DFT results

[transition-state theory on r²SCAN+rVV10] single Ag adatom on Cu(110) with both in-plane lattice constants reduced by 1.5% (remark: not checked against measurements; the prefactor is assumed, and may be tenfold off): rate constant kex(25 °C) per path for exchange with a surface atom = 580000 s⁻¹, rate constant kex(100 °C) per path for exchange with a surface atom = 1.2e+07 s⁻¹, rate constant kex(250 °C) per path for exchange with a surface atom = 3.5e+08 s⁻¹, rate constant kex(400 °C) per path for exchange with a surface atom = 2.3e+09 s⁻¹
[transition-state theory on r²SCAN+rVV10 with PBEsol's prefactor] isolated W adatom on 2 ML of pseudomorphic Ti on Ta(110) (remark: not checked against measurements; the search for paths was incomplete; the added element's arrangement is assumed; the prefactor is assumed, and may be tenfold off): rate constant kex(25 °C) per path for exchange with a surface atom = 1.2e+07 s⁻¹, rate constant kex(100 °C) per path for exchange with a surface atom = 1.5e+08 s⁻¹, rate constant kex(250 °C) per path for exchange with a surface atom = 2.8e+09 s⁻¹, rate constant kex(400 °C) per path for exchange with a surface atom = 1.4e+10 s⁻¹
[transition-state theory on RPBE with PBEsol's prefactor] a single Ta adatom on Ru(10-10) (remark: the same calculation in r2SCAN+rVV10 missed its lab check on barriers; the slab's magnetism may be an artefact; the prefactor is assumed, and may be tenfold off): rate constant kex(25 °C) per path for exchange with a surface atom = 7.4e-16 s⁻¹, rate constant kex(100 °C) per path for exchange with a surface atom = 2.8e-10 s⁻¹, rate constant kex(250 °C) per path for exchange with a surface atom = 0.00063 s⁻¹, rate constant kex(400 °C) per path for exchange with a surface atom = 2.1 s⁻¹
[transition-state theory on RPBE with r²SCAN+rVV10's prefactor] single Au adatom on Al(111) with both in-plane lattice constants reduced by 3% (remark: not checked against measurements; the prefactor is assumed, and may be tenfold off): rate constant kex(25 °C) per path for exchange with a surface atom = 440 s⁻¹, rate constant kex(100 °C) per path for exchange with a surface atom = 35000 s⁻¹, rate constant kex(250 °C) per path for exchange with a surface atom = 5.2e+06 s⁻¹, rate constant kex(400 °C) per path for exchange with a surface atom = 8.2e+07 s⁻¹